DFT results

Task: estimate the LDA+SOC result for C$_{8}$H$_{20}$AsLiO$_{4}$ (C2/c, No. 15) (at 9 gigapascals).
Answer: maximum local spin moment 0.605 μB and largest magnitude of the atomic orbital moment μ$_{L}$ 0.017 μB

Q: What does rev-vdW-DF2 give for Br$_{6}$CrMn$_{2}$ (C2/m, No. 12)?
A: The maximum local spin moment is 4.400 μB.

Q: What does sX-LDA give for F$_{6}$MoPb (P312, No. 149) (under uniaxial strain of -3% in the [0001] direction)?
A: The maximum local spin moment is 1.802 μB.

Task: estimate the HSE result for MnNiPd$_{6}$S$_{8}$ (P2/m, No. 10) (under uniaxial strain of +0.5% in the [100] direction).
Answer: maximum local spin moment 4.322 μB

Q: What does MS1 give for Rb2AgCrI6 (P-3m1)?
A: The maximum local spin moment is 3.078 μB.

Task: estimate the LDA+U+SOC result for KO$_{8}$Se$_{2}$V (C2/m, No. 12).
Answer: maximum local spin moment 1.836 μB and largest magnitude of the atomic orbital moment μ$_{L}$ 0.094 μB

Task: estimate the r²SCAN result for PbMn2F6 (P-31m) (spins ferromagnetic).
Answer: maximum local spin moment 4.608 μB

Q: What does vdW-DF-C09 give for stannite-type CuInMn$_{2}$Se$_{4}$ (I-42m, No. 121) (under uniaxial strain of -1% in the [110] direction)?
A: The maximum local spin moment is 4.431 μB.

Q: What does LDA give for TeV (Cmcm, No. 63) (biaxial ε$_{∥}$ = +2%, (001) plane)?
A: The maximum local spin moment is 1.775 μB.

Task: estimate the GGA-PBEsol result for K3FeO4 (I4/mmm).
Answer: maximum local spin moment 2.893 μB

Task: estimate the DD-r2SCANH result for C14H24N2NiO15P4 (C2/c) (at 1 GPa).
Answer: maximum local spin moment 1.802 μB

Task: estimate the HSE result for AlNa$_{2}$O$_{4}$V (P2/m, No. 10) (remark: not the ground state).
Answer: maximum local spin moment 1.852 μB

Task: estimate the DD-r2SCANH result for F$_{6}$KRu (R-3, No. 148).
Answer: maximum local spin moment 2.432 μB and optical transition energy (median) 14.19 eV

Q: What does PBEsol+U give for CrO$_{6}$Sr$_{2}$Ta (P4/mcc, No. 124) (remark: not the ground state)?
A: The maximum local spin moment is 2.767 μB.

Q: What does HSE give for Nb2MoIrO8 (Imm2)?
A: The maximum local spin moment is 0.892 μB.

Task: estimate the mTASK result for C$_{10}$H$_{10}$FeN$_{4}$O$_{10}$ (P-1, No. 2) (at 4.5 gigapascals).
Answer: maximum local spin moment 3.844 μB

Q: What does B1WC give for ReTe2Cl12 (P-1) (+1.2% uniaxial strain along [001])?
A: The maximum local spin moment is 2.405 μB.

Task: estimate the GGA-PBEsol result for Fe$_{3}$Mn$_{5}$ (Cmmm, No. 65).
Answer: maximum local spin moment 0.000 μB

Q: What does PBEsol+SOC give for Ca$_{2}$CrIO$_{3}$ (P4/nmm, No. 129)?
A: The maximum local spin moment is 2.693 μB and the largest magnitude of the atomic orbital moment μ$_{L}$ is 0.033 μB.

Task: estimate the mTASK result for C$_{2}$N$_{2}$NiSSe (Cm, No. 8) (parallel spin alignment).
Answer: maximum local spin moment 1.532 μB

Q: What does GGA-PBEsol give for F$_{6}$SrV (C2/m, No. 12) (cell parameters taken from SrMoF$_{6}$)?
A: The maximum local spin moment is 0.949 μB.

Task: estimate the HSE result for ClHMnO (Cmc2$_{1}$, No. 36).
Answer: maximum local spin moment 4.589 μB

Q: What does r²SCAN give for B$_{2}$Ba$_{3}$Cr$_{3}$O$_{12}$ (P-62m, No. 189)?
A: The maximum local spin moment is 2.240 μB.

Task: estimate the r2SCAN+rVV10 result for MnS6F2 (C2/m) (spins ferromagnetic).
Answer: maximum local spin moment 4.555 μB